NiSi2 (Fm-3m), F trapped at a vacancy of Ni, F next to 2 Si, one Si atom moved from its own site to a site of Ni / r2SCAN / d_min(F-Si) 1.74 Å / F offset from the closest perfect-lattice Si position (a vacancy) 1.23 Å